Simulation summary

4H-SiC [P63mc], H on C's site, 4H polytype, quasi-cubic (k) C site, charge +1, H relaxed off the site, no free-carrier scattering, 1e20 defects/cm³, averaged over directions by PBEsol (partly with r²SCAN force constants) + T-matrix and Boltzmann transport (remark: the same calculation in r2SCAN missed its lab check on dopants that give free carriers; the defect's scattering is probably a little low; from a small supercell, whose images affect the defect strongly; rough, as an atom is too loosely held to be harmonic) → lattice thermal conductivity κL at 200 K 167 W/mK, lattice thermal conductivity κL at 400 K 95.8 W/mK, lattice thermal conductivity κL at 600 K 71.4 W/mK